Simulation summary

At the HSE06 on r2SCAN geometries level, an In atom (neighbours O at 2.12, 2.13, 2.15 and 2.28 Å; nearest metal Zn at 3.02 Å; 3.48 Å from the defect) with the most spin in its sphere at an O vacancy holding one H (charge 0; as H on metal; the missing O was bonded to 1 In, 1 Ga and 2 Zn; nearest metals Zn at 1.9 Å, Ga at 2.0 Å, In at 2.1 Å, Zn at 2.3 Å and Zn at 3.4 Å) in amorphous In-Ga-Zn oxide (In:Ga:Zn = 1:1:2) (remark: not checked against measurements; a learned potential made the glass; it may ionize in a larger cell; this method's Ga and In couplings were 30 to 70% too small in two measured radicals; the isotropic part lacks core polarization; this form is never the stable one in HSE06) shows an isotropic ¹¹⁵In hyperfine coupling of 2592 MHz, a principal ¹¹⁵In hyperfine value (smallest in size) of 2530 MHz, a principal ¹¹⁵In hyperfine value (middle in size) of 2534 MHz and a principal ¹¹⁵In hyperfine value (largest in size) of 2712 MHz.
At the PBEsol on r2SCAN+rVV10 geometries level, an unsupported 8-cation-layer (101) slab cleaved from ferroelectric o-Hf0.5Zr0.5O2 (Pca21) (P_s along c, interleaved Hf and Zr atomic layers, double-sided H2O adsorption, 4 per side per 37 Å² cell) (remark: not checked against measurements; includes the effect of the field from its faces' net charge; it may have no barrier to the lower form; only metastable) shows an excess energy per surface area (mean of both faces, relative to the crystal and free H2O at 0 K) of -0.430 J/m² and an energy relative to the bulk monoclinic (P21/c) phase and free H2O at 0 K of -68.4 meV per cation.
According to r2SCAN on PBEsol geometries, Ta36Al54N10 with an amorphous structure (formed by rapid cooling of the melt) (remark: a learned potential made the glass) has a rough share of the projected density of states at the Fermi level (on Ta) of 86 %, a rough share of the projected density of states at the Fermi level (on Al) of 11 % and a rough share of the projected density of states at the Fermi level (on N) of 3 %.
According to ωB97M-V/SMD//B3LYP-D4, the first transition state in the aqueous cleavage of the Si-C bond of SiF3-CH3 (a cluster model of a low-k organosilicate) by two HF (3 further explicit waters, etchant at 1 mol/L, its parts already together, associative path; at this point: Si-F forms and H transfer) has a Si-C Wiberg bond order (bond to the leaving group) of 0.83, an intrinsic atomic orbital charge on the central Si of 1.98 e, an intrinsic atomic orbital charge on the leaving C of -0.94 e and a Si-F Wiberg bond order (forming bond) of 0.17.
At the r2SCAN+rVV10 level, the etch step (*Si)SiCl3 + *Si-Cl → *Si-*Si + SiCl4(g) (SiCl4 leaving, with a neighbour's Cl; once the site has reacted with 2 Cl2) on mono-Cl-terminated Si(100)-(2×1) (one Cl bonded to each dimer atom) (1.18 nm² supercell) (remark: includes the strain of a crowded layer) shows a zero-point correction to the activation barrier of -0.03 eV and a zero-point correction to the reaction energy (to the separated products) of -0.04 eV.
At the PBEsol ΔSCF on r2SCAN+rVV10 geometries level, a surface Si atom (bonded to 4 N; 3.4 Å below the surface's top heavy atom) of amorphous Si2N2O with 1.7 NH2, 3.4 OH and 3.4 NH per nm² (remark: its lab check passed, but had no case like this; one small patch, and a learned potential made the glass; the surface is metastable, as it has a lower form) shows a core-level Si 2p3/2 binding energy (from the vacuum level, calibrated to one measured line) of 106.67 eV and a core-level Si 2p3/2 binding-energy shift (relative to the substrate's own line) of 0.21 eV.
At the PBEsol level, HfO2 in the polar orthorhombic Pca2_1 structure with Y replacing 6.25% of the cations and O vacancies on 1.56% (compensating) and 3.12% (uncompensated) of the O sites (zero stress, single Hf30Y2O61 SQS, single domain, axis 1 ∥ long axis, axis 3 ∥ P (fluorite reference)) (remark: not checked against measurements; an electronic state is unsure) shows an elastic constant C44 of 86 GPa, an elastic constant C55 of 82 GPa and an elastic constant C66 of 118 GPa.
According to ωB97M-V//ωB97X-D3(BJ), gaseous C6H9 (SMILES [CH]1C=CCCC1) (remark: not checked against measurements) has an adiabatic electron affinity of 0.20 eV.
According to LAK on r2SCAN geometries, an In atom (bonded to 6 O; to 5 O without the defect; 2.72 Å from the defect) at interstitial H (charge +1; as a hydroxyl; nearest metals In at 2.7 Å, In at 2.7 Å, In at 2.7 Å, Ga at 3.0 Å and In at 3.3 Å) in amorphous oxide of In and Ga in the atomic ratio 1:1 (remark: such values missed their lab check, which had only other elements; a learned potential made the glass; the sign means little, as η is near 1) has a quadrupole coupling C_Q of ¹¹⁵In of 169 MHz.
According to PBE0-D3(BJ)//ωB97X-D3(BJ), gaseous pyrimidine has a vertical ionization energy of 9.59 eV.
According to DD-RSH-CAM, interstitial Ti in In4AsP3 in P-43m (an ordered alloy) (remark: this charge state isn't settled) has a distance from the Ti atom to its nearest neighbour, P (charge +3) of 2.46 Å and a distance from the Ti atom to its nearest neighbour, P (charge +2) of 2.51 Å.
According to PBEsol on r2SCAN geometries, an Zn atom dissolved interstitially in amorphous SiO2 (charge 0 e, most stable site in each amorphous cell, cell-averaged) (remark: not checked against measurements; a learned potential made the glass) has a solution energy (against bulk Zn) of 1.54 eV and a solution energy (against a free Zn atom) of -0.04 eV.
According to r2SCAN+rVV10, a free-standing (111) slab of monoclinic (P21/c) ZrO2 with 2 cation layers (without adsorbed species) (remark: not checked against measurements) has a surface energy (mean of both faces) of 1.52 J/m2, an energy relative to the bulk monoclinic (P21/c) phase of 1171.8 meV per cation and a magnitude of the difference between its faces' vacuum levels of 0.00 eV.
At the r2SCAN level, an H atom (neighbours Ga at 1.59 Å (which has 3 O), Zn at 2.18 Å (4 O); nearest O at 2.60 and 2.64 Å) at an O vacancy holding two H (charge 0; as two H on metals; the missing O was bonded to 1 In, 1 Ga and 1 Zn; nearest metals Ga at 1.9 Å, Zn at 2.3 Å, In at 2.5 Å, Ga at 2.8 Å and Ga at 3.1 Å) in amorphous form of InGaZnO4 (remark: such values missed their lab check, which had only other elements; a learned potential made the glass; includes a lasting rearrangement of the glass) shows a quadrupole coupling C_Q of ²H of 0.068 MHz and a field-gradient asymmetry η of 0.16.
At the HSE06 level, interstitial N next to interstitial O in 4H-SiC in P63mc (4H polytype, charge +2, spin 1/2, about Cs symmetry, nucleus: Si with 1 N at 1.68 Å, 1 O at 1.74 Å and 2 C at 1.77 Å, 1.68 Å from the atom with the most spin) shows a net spin on the atom (in its Voronoi cell) of 0.001 electrons, a net s spin on the atom (in its PAW sphere) of -0.002 electrons, a net p spin on the atom (in its PAW sphere) of -0.006 electrons and a net d spin on the atom (in its PAW sphere) of 0.007 electrons.
According to r2SCAN+rVV10, a 3-atom Ag cluster on bare Ge(100), with buckled dimers (p(2×2)) (lowest form found, unreacted with the surface) (remark: this method missed its lab check; may include a change of the surface itself; an atom lies within the surface) has an energy to detach one atom as an isolated adatom of 0.37 eV.
According to r2SCAN on r2SCAN+rVV10 geometries, a surface Ni atom (bonded to H and 5 Si, and to Ge of the adsorbate; 0.2 Å above the adsorbate-free surface's top heavy atom) beside reacted GeH4 (split into GeH3 (on Ni and Si) and H (on Si)) on bare (010) surface of NiSi (space group Pnma, b < a and b < c) (0.89 nm⁻² coverage) (remark: the thin slab distorts; the surface is metastable, as it has a lower form; other products may be lower) has a Bader charge of Ni (ground state) of -0.17 e and a Bader charge of Ni (with the core hole, counting its charge) of 0.13 e.
According to ωB97M-V//PBE0-D3(BJ), the gas-phase reaction InHI2 → InHI + I (remark: not checked against measurements) has a bond dissociation enthalpy at 298 K of 264.2 kJ/mol, a Gibbs energy of reaction at 298 K and 1 bar of 224 kJ/mol, a Gibbs energy of reaction at 500 K and 1 bar of 197 kJ/mol and a Gibbs energy of reaction at 700 K and 1 bar of 169 kJ/mol.
At the HSE06-D3(BJ)//r2SCAN+rVV10 level, the reaction PCl3 → PCl2* + Cl* (opening one of the surface's Si-O bonds) on dehydrated amorphous SiO2 with 1.4 free OH groups per nm² and strained, exposed Si atoms (surface cell area 1.45 nm²) (remark: not checked against measurements; one patch of a glass that a learned potential made; the slab has a lower form) shows a reaction energy (from the separated reactants to the adsorbed products) of -1.87 eV.
According to PBEsol, rutile TiO2 ((101) film commensurately strained to RhO2, P21/c symmetry, axes in the ideal rutile setting) (remark: the same calculation in r2SCAN+rVV10 missed its lab check; r2SCAN+rVV10 missed a lab check of how strain shifts anatase's soft mode; undoped rutile TiO2 comes out much too soft) has a soft-mode frequency along a of 83 cm-1, a soft-mode frequency along b of 133 cm-1, a soft-mode frequency along c of 83 cm-1, a soft-mode share of the ionic permittivity along a of 0.69, a soft-mode share of the ionic permittivity along b of 0.89 and a soft-mode share of the ionic permittivity along c of 0.68.
At the r2SCAN + Landauer transport level, the fcc Cu(111) / fcc Rh(111) junction (mean of 3 small samples, listed from the bottom up, matched at 13:12 surface cells, strained by up to 1.1%, each crystal's close-packed rows turned from the last one's by 16°, with about 50% of the atoms exchanged at random between the two interfacial planes) (remark: this method missed its lab check on sharp joins of pure metals; the mixing is imposed, and needn't be stable; it has moments that may be an artifact) shows a specific resistance of 0.763 fΩ m².
At the ωB97M-V/SMD//B3LYP-D4 level, the aqueous oxidation of the Ge-Ge bond of Ge(GeH3)(OH)2-GeH3 (a cluster model of germanium) by peracetic acid with HF (stepwise oxidation mechanism, with 3 additional explicit waters, etchant as a preformed complex at 1 M) (remark: this method missed its lab check; the change with temperature is unreliable; B3LYP-D4 and ωB97M-V disagree, so the saddle may be misplaced; probably too high, as this functional overestimates saddles with a long O-O bond; ωB97M-V's barriers for Ge and SiGe are far above those from measured etch rates) shows a Gibbs energy barrier at 80 °C (largest rise from the reactants or any minimum reached first) of 106.0 kJ/mol and a log10 of the Eyring rate per bond in s⁻¹ (80 °C, 1 mol/L of preassociated etchant) of -2.8.
According to a mean-field microkinetic model on RPBE//rev-vdW-DF2 (worse than guessing on published processes), the RuH2(PF3)4/AlH3(N(CH3)3) thermal ALD process for RuAl on Al-terminated RuAl(100) (doses: 10 Pa for 2 s then 100 Pa for 10 s, with 5 s purges) (remark: this model missed its lab check; growth from the precursor alone may be false; some by-products' volatility is assumed; no growth of RuAl; that may be false, as this functional puts deposition too far uphill; not yet steady) has a net Al growth per cycle (100 °C) of 0.00 atoms/nm² and a net Ru growth per cycle (100 °C) of 0.00 atoms/nm².
At the r2SCAN level, O on N's site in beta-Si3N4 in P63/m (2c (on the threefold axis) N site, charge -1) shows a distance from O to Si (the 2 nearest Si among the neighbors of O and of its starting site) of 1.63 Å, a stretching force constant between O and Si (the 2 nearest Si among the neighbors of O and of its starting site) of 22.6 eV/Å², a distance from O to Si (the 3rd nearest Si among the neighbors of O and of its starting site) of 3.43 Å and a stretching force constant between O and Si (the 3rd nearest Si among the neighbors of O and of its starting site) of -0.5 eV/Å².
At the r2SCAN-D4//ωB97X-D3(BJ) level, gaseous HfI2 (name: hafnium diiodide) (remark: not checked against measurements) shows a vertical ionization energy of 7.75 eV, an adiabatic ionization energy of 7.08 eV and an adiabatic electron affinity of 1.37 eV.
According to PBEsol, NaTaO3 in its perovskite form ((001) film at -3% biaxial strain, space group Pna21, pseudocubic axes a ≤ b, single domain at 0 K and fixed strain) (remark: the same calculation in r2SCAN+rVV10 missed its lab check; seems to include a switch that may be irreversible; the cell is polar, so this may be a frozen ferroelectric's response; the soft mode is very sensitive to the pseudopotentials) has a permittivity between fields of ±1 MV/cm (normal to the film) of 280, a polarization induced by 1 MV/cm (normal to the film, in the stiffer sense) of 5.99 μC/cm² and an energy density stored at 1 MV/cm (normal to the film, in the stiffer sense) of 2.73 J/cm³.
According to RPBE on rescaled PBEsol geometries, the step running along the [001] direction on the (110) facet of Ta in Im-3m (unreconstructed, monatomic step, from vicinal (750), terrace width 13.9 Å) (remark: such dipoles came out smaller than the few measured ones) has a step dipole moment per period (positive if it lowers the work function) of 0.469 D.
At the HSE06 on r2SCAN geometries level, an O atom (bonded to 1 In and 3 Zn; 3.32 Å from the defect) at an O vacancy (charge +2; the missing O was bonded to 1 In and 3 Zn; nearest metals In at 2.1 Å, Zn at 2.3 Å, Zn at 2.7 Å, Zn at 3.1 Å and Zn at 3.2 Å) in amorphous oxide of In and Zn in the atomic ratio 1:3 (remark: such values missed their lab check; a learned potential made the glass) shows a quadrupole coupling C_Q of ¹⁷O of 2.28 MHz.
At the CCSD(T)//PBE0-D3(BJ) level, the gas-phase reaction ZnF(OH) → Zn(OH) + F shows a bond dissociation enthalpy at 298 K of 518.6 kJ/mol.
At the r2SCAN level, an O atom (bonded to 2 Ga and 2 Zn; 3.30 Å from the defect) at an O vacancy holding two H (charge 0; as two H on metals; the missing O was bonded to 2 In and 1 Ga; nearest metals In at 1.8 Å, Ga at 1.8 Å, In at 2.3 Å, Ga at 3.1 Å and Ga at 3.2 Å) in a-In–Ga–Zn–O with cation ratio In:Ga:Zn = 1:3:2 (remark: not checked against measurements; a learned potential made the glass; with the core hole its sign may differ) shows an initial-state O 1s binding-energy shift (relative to its element's mean in the defect-free film) of 0.63 eV and an initial-state O 1s binding-energy shift (relative to the same atom without the defect) of -0.06 eV.
At the PBEsol level, Zn and Ti co-doped wurtzite AlN (8.33% and 8.33% of cation sites, respectively) ((0001) epitaxial film, +3% biaxial strain, alloy modeled by one Al40Zn4Ti4N48 SQS) (remark: not checked against measurements) shows a static permittivity perpendicular to c (at fixed strain) of 9.99 and a static permittivity along c (at fixed strain) of 14.04.
According to ωB97X-D3(BJ), gaseous GeCl3(O2CH)⁺ (doublet, cation of: trichloro(formato)germane) has a Hirshfeld charge on the Ge atom of 0.56 e, a least positive Hirshfeld charge on one Cl atom of 0.02 e, a most positive Hirshfeld charge on one Cl atom of 0.12 e, a Hirshfeld charge on the formato ligand of 0.28 e, a Hirshfeld spin population on the Ge atom of 0.01 and a lowest Hirshfeld spin population on one Cl atom of 0.00.